1. ordered Ba0.25Sr0.75Mg2N2 (P2/m, monoclinic): r2SCAN+rVV10 density 4.03 g/cm³, energy above competing phases 24 meV/atom, cohesive energy 3.94 eV/atom
2. YAgS2 (Pnma, orthorhombic): DFT-r2SCAN density 4.75 g/cm³, energy above competing phases -14 meV/atom, cohesive energy 4.79 eV/atom
3. Sc2GaN (P63/mmc, hexagonal): DFT-r2SCAN density 4.58 g/cm³, energy above competing phases 89 meV/atom, cohesive energy 5.26 eV/atom, states at Fermi level 0.52 per eV per atom
4. ScTa27As18S18 (Cm): DFT-r2SCAN density 9.68 g/cm³, energy above competing phases 17 meV/atom, cohesive energy 6.00 eV/atom, states at Fermi level 0.23 per eV per atom
5. AgPSF2 (P21/c, monoclinic): DFT-r2SCAN density 3.83 g/cm³, energy above competing phases 44 meV/atom, cohesive energy 3.60 eV/atom
6. ThRh2In (P63/mmc): DFT-r2SCAN density 11.29 g/cm³, energy above competing phases 51 meV/atom, cohesive energy 5.61 eV/atom, states at Fermi level 0.68 per eV per atom
7. BeZnGe2As4 (I-4): DFT-r2SCAN density 5.10 g/cm³, energy above competing phases 9 meV/atom, cohesive energy 3.29 eV/atom
8. L11 PtAg (R-3m, rhombohedral): DFT-PBEsol density 16.11 g/cm³, energy above competing phases -14 meV/atom, states at Fermi level 0.40 per eV per atom
9. Cs2TiAs2 (Ibam, orthorhombic): r2SCAN+rVV10 density 4.20 g/cm³, energy above competing phases -66 meV/atom, cohesive energy 3.35 eV/atom
10. PtAlSi (F-43m, cubic): DFT-r2SCAN density 8.52 g/cm³, energy above competing phases -30 meV/atom, cohesive energy 5.44 eV/atom, states at Fermi level 0.30 per eV per atom
11. Ni6Sn2C (Fm-3m, cubic): DFT-PBEsol density 9.41 g/cm³, energy above competing phases 24 meV/atom, states at Fermi level 0.53 per eV per atom
12. ZnBeS2 (Cm, monoclinic): DFT-r2SCAN density 3.41 g/cm³, cohesive energy 3.87 eV/atom
13. Sc2O2S (P63/mmc, hexagonal): DFT-r2SCAN density 3.78 g/cm³, energy above competing phases -34 meV/atom, cohesive energy 6.68 eV/atom
14. MgBeTe2 (Pmc21, orthorhombic): r2SCAN+rVV10 density 4.34 g/cm³, energy above competing phases 55 meV/atom, cohesive energy 3.37 eV/atom
15. Ga9Al7O24 (R3): DFT-r2SCAN density 5.46 g/cm³, energy above competing phases 16 meV/atom, cohesive energy 5.58 eV/atom
16. RbV3O8 (P21/m, monoclinic): r2SCAN+rVV10 density 3.80 g/cm³, energy above competing phases -14 meV/atom, cohesive energy 5.77 eV/atom
17. Eu4MgC3P2 (C2): DFT-r2SCAN density 5.95 g/cm³, energy above competing phases 104 meV/atom, cohesive energy 4.67 eV/atom, states at Fermi level 0.29 per eV per atom
18. RbBiO3 (R-3, rhombohedral): DFT-r2SCAN density 6.19 g/cm³, energy above competing phases -56 meV/atom, cohesive energy 3.57 eV/atom
19. Li3Sb4O12 (P-1, triclinic): r2SCAN+rVV10 density 5.22 g/cm³, energy above competing phases 132 meV/atom, cohesive energy 4.31 eV/atom
20. MnHfN (P21/m, monoclinic): DFT-r2SCAN density 10.92 g/cm³, energy above competing phases 66 meV/atom, cohesive energy 6.05 eV/atom, states at Fermi level 0.34 per eV per atom
21. IrSi2 (Fm-3m, cubic): DFT-r2SCAN density 9.02 g/cm³, energy above competing phases 58 meV/atom, cohesive energy 6.02 eV/atom, states at Fermi level 0.31 per eV per atom
22. KTl5In6Se12 (P4/nbm, tetragonal): r2SCAN+rVV10 density 6.68 g/cm³, energy above competing phases 0 meV/atom, cohesive energy 3.27 eV/atom
23. Ba4La4Cu4Ti4O23 (P4/mmm, tetragonal): DFT-r2SCAN density 6.49 g/cm³, cohesive energy 6.05 eV/atom, states at Fermi level 0.044 per eV per atom
24. Cd4Te2SeS (R3m): r2SCAN+rVV10 density 5.55 g/cm³, energy above competing phases 38 meV/atom, cohesive energy 2.61 eV/atom
25. Y3N2F3 (R-3m, rhombohedral): DFT-r2SCAN density 5.14 g/cm³, energy above competing phases 162 meV/atom, cohesive energy 6.12 eV/atom
26. Fe2Co2NiAl5 (P4/mmm, tetragonal): DFT-r2SCAN density 5.90 g/cm³, energy above competing phases 31 meV/atom, cohesive energy 4.56 eV/atom, states at Fermi level 0.28 per eV per atom
27. Hg3PtAu2Ir2Te6 (Cmcm, orthorhombic): DFT-r2SCAN density 10.95 g/cm³, cohesive energy 3.18 eV/atom, states at Fermi level 0.193 per eV per atom
28. Rb3Mg2BrCl6 (I4/mmm, tetragonal): r2SCAN+rVV10 density 3.03 g/cm³, energy above competing phases 12 meV/atom, cohesive energy 3.53 eV/atom
29. MnCo3Al2 (P4/mmm, tetragonal): DFT-r2SCAN density 6.87 g/cm³, energy above competing phases 28 meV/atom, cohesive energy 4.49 eV/atom, states at Fermi level 0.34 per eV per atom
30. HfTi2WC4 (P63/mmc, hexagonal): DFT-r2SCAN density 9.82 g/cm³, energy above competing phases 40 meV/atom, cohesive energy 7.56 eV/atom, states at Fermi level 0.05 per eV per atom
31. Mg2ScSbN4 (P2/c, monoclinic): r2SCAN+rVV10 density 5.23 g/cm³, energy above competing phases 28 meV/atom, cohesive energy 4.72 eV/atom
32. cristobalite-like GeSe2 (I-42d, tetragonal): r2SCAN+rVV10 density 4.73 g/cm³, cohesive energy 3.46 eV/atom; vs experiment: GeSe2 (amorphous): density = 4.16 g/cm³ (293 K); GeSe2 (phase not stated): cohesive energy = 3.14 eV per atom (heats of formation)